{"compound": "GeS2 (germanium disulfide)", "space_group": "No. 137", "system": "sheet, 3 monolayers", "method": "LDA", "ionization potential [eV]": 5.77}
{"compound": "MgSiO3 (magnesium metasilicate)", "space_group": "No. 12", "system": "(100) facet, 12.3 Å thin film", "method": "LDA", "ionization potential [eV]": 8.20}
{"compound": "CdZnSe2", "space_group": "R3m", "system": "(11-20) surface, 10.3 Å film", "method": "HSE06@PBE", "ionization potential [eV]": 6.25}
{"compound": "SnO2 (tin dioxide)", "space_group": "No. 154", "system": "(0001) facet, 8.4 Å thin film", "method": "r2SCAN+rVV10", "ionization potential [eV]": 7.52, "measured": "SnO2 (P42/mnm): ionisation energy = 8.6 eV"}
{"compound": "C (carbon)", "system": "substitutional P atom (P_{C}) in a sheet, substituted fraction x = 1/32", "method": "PBE", "ionization potential [eV]": 4.40}
{"compound": "Ge2Sb4SeTe7", "space_group": "No. 8", "system": "sheet, layer count 1", "method": "r2SCAN+rVV10", "remark": "doubtful", "ionization potential [eV]": 4.62}
{"compound": "ordered Sn0.5Ge0.5O2", "space_group": "No. 65", "system": "(010) facet, 13.1 Å thin film", "method": "PBE+D3", "ionization potential [eV]": 7.37}
{"compound": "GaAlO3", "space_group": "No. 161", "system": "(11-20) facet, 9.8 Å thin film", "method": "PBEsol", "ionization potential [eV]": 7.11}
{"compound": "Ga2AlSbAs2", "space_group": "Imm2", "system": "(010) surface, 18.8 Å film", "method": "HSE06@PBE", "ionization potential [eV]": 5.04}
{"compound": "Ga3Te2Se", "system": "sheet", "method": "PBEsol", "ionization potential [eV]": 5.13}
{"compound": "CrBr3 (chromium tribromide)", "system": "sheet", "method": "HSEsol", "ionization potential [eV]": 7.53}
{"compound": "wurtzite boron nitride", "system": "(11-20) facet, 5.1 Å thin film", "method": "HSE06@PBE", "ionization potential [eV]": 7.47}
{"compound": "wurtzite copper(I) chloride", "system": "(11-20) facet, 3.7 Å thin film", "method": "PBEsol", "ionization potential [eV]": 4.88}
{"compound": "2H-tungsten ditelluride", "system": "sheet, 3 monolayers", "method": "HSE06@PBE", "ionization potential [eV]": 4.63}
{"compound": "AlGaAsSb", "space_group": "No. 160", "system": "(11-20) facet, 8.5 Å thin film", "method": "HSE06", "ionization potential [eV]": 5.30}
{"compound": "Sn2ZrSeS5", "system": "sheet", "method": "WC", "remark": "doubtful", "ionization potential [eV]": 6.43}
{"compound": "K4HfCS6", "space_group": "Imm2", "system": "(010) surface, 11.3 Å film", "method": "rSCAN", "ionization potential [eV]": 5.15}
{"compound": "anatase-type zirconia", "space_group": "No. 141", "system": "(100) facet, 6.0 Å thin film", "method": "AM05", "ionization potential [eV]": 6.37}
{"compound": "zinc-blende indium antimonide", "system": "(110) facet, 13.8 Å thin film", "method": "r²SCAN", "ionization potential [eV]": 4.74, "measured": "ionisation energy = 4.77 eV (single crystal, (110) face, photoelectric threshold)"}
{"compound": "TiSiO4 (titanium orthosilicate)", "space_group": "No. 65", "system": "(100) facet, 9.4 Å thin film", "method": "PBEsol+U", "ionization potential [eV]": 7.58}
{"compound": "InCl", "system": "(001) film, about 9 Å thick, with Li for the outermost In", "method": "PBEsol", "ionization potential [eV]": 5.94}
{"compound": "GaInSSe", "space_group": "No. 160", "system": "sheet, layer count 1", "method": "rev-vdW-DF2", "remark": "doubtful", "ionization potential [eV]": 6.08}
{"compound": "ordered Bi2S1.5Se1.5", "space_group": "No. 6", "system": "sheet, layer count 1", "method": "PBE0@PBE", "ionization potential [eV]": 6.14}
{"compound": "LuLaS3", "space_group": "No. 11", "system": "(100) facet, 6.9 Å thin film", "method": "PBE", "ionization potential [eV]": 5.44}